Simulation summary

At the HSE06 (partly with r2SCAN force constants) + T-matrix level, an Ag-for-C substitution (AgC) in 3C-silicon carbide in No. 216 (net charge +3 e) (remark: not checked against measurements; the defect's scattering is probably a little low; a charged defect's resonance can depend on the cell's size; from a small supercell, whose images affect the defect strongly) shows a lowest resonant phonon-scattering frequency, sharp or broad, from the scattering phase shifts of 1.8 THz.